Simulation summary

[r2SCAN meta-GGA] GaAl3P4 (P-43m), Ge on Al's site, an ordered alloy: Bader charge of the Ge atom in charge state +1 = 0.79 e